DFT results

According to r2SCAN meta-GGA, Ca4Mn3RuSi4 (P-4m2) has an E_form of -0.54 eV/atom.

According to r2SCAN meta-GGA, O6Os2Ra (No. 2) has an E_form of -1.66 eV/atom.